Simulation summary

formula & symmetry & theory & energy offset between the first and second valence bands [eV] \\
\hline
K$_2$PI$_5$ & I4mm & r2SCAN+rVV10 & 0.20 \\
Zn3O(SO4)2 & Cmcm & r2SCAN meta-GGA & 0.32 \\
ThRbSe$_2$Cl & P2$_1$/m & r2SCAN+rVV10 & 0.00 \\
GaYCs$_2$Br$_6$ & P2$_1$/c & r2SCAN+rVV10 & 0.00 \\
Ra2CdO2Cl2 & C2/m & r2SCAN+rVV10 & 0.01 \\
IrSe2F & R3m & r2SCAN+rVV10 & 0.04 \\
RhLi$_3$O$_3$ & R$\bar{3}$ & r2SCAN meta-GGA & 0.02 \\
PtSBr2 & P-1 & r2SCAN+rVV10 & 0.04 \\
CH$_2$O$_2$·HF & Pnma & r2SCAN+rVV10 & 0.00 \\
K2AgVS4 & Fddd & r2SCAN+rVV10 & 0.04 \\
BiBa$_4$SbO$_8$ & Cmmm & r2SCAN meta-GGA & 1.68 \\
orthorhombic silver sulfate & - & r2SCAN meta-GGA & 0.00 \\
CaTl$_2$RbCl$_5$ & Immm & r2SCAN+rVV10 & 0.53 \\
Ca2AuP & P21/m & r2SCAN meta-GGA & 0.39 \\
PbAg$_4$P$_{10}$ & R3m & r2SCAN meta-GGA & 0.23 \\
C24H40N2O12 & P-1 & r2SCAN+rVV10 & 0.35 \\
Ba$_{12}$Cl$_5$F$_{19}$ & P$\bar{6}$2m & r2SCAN meta-GGA & 0.00 \\
Ba$_2$KP$_5$ & Cmc2$_1$ & r2SCAN+rVV10 & 0.00 \\
SnCs$_2$I$_4$Br$_2$ & C2/m & r2SCAN+rVV10 & 0.30 \\
potassium tetrafluoroargentate(III) (KAgF$_4$) & I4/mcm & r2SCAN meta-GGA & 0.02 \\
SnHgBaS$_4$ & Ama2 & r2SCAN+rVV10 & 0.00 \\
cesium tetrafluoroaurate (CsAuF$_4$) & Immm & r2SCAN meta-GGA & 0.12 \\
Na2Ag2CaCl6 & C2/m & r2SCAN+rVV10 & 0.00 \\
K2Be3Se4 & P2/c & r2SCAN meta-GGA & 0.01 \\
MgGaO$_4$B & Pnma & r2SCAN meta-GGA & 0.00 \\
ThCs$_2$Se$_3$ & C2/m & r2SCAN+rVV10 & 0.16 \\
CsMgScS3 & Cmcm & r2SCAN+rVV10 & 0.00 \\
CrPdCs$_2$S$_4$ & Fddd & r2SCAN+rVV10 & 0.03 \\
Ca$_3$TeSe$_2$ & Immm & r2SCAN+rVV10 & 0.13 \\
Li2SiF6 & P42/mnm & r2SCAN meta-GGA & 0.04 \\
La$_2$CN$_3$Br & Cmmm & r2SCAN meta-GGA & 0.34 \\
RaB$_{12}$H$_{12}$ & P31c & r2SCAN meta-GGA & 0.00 \\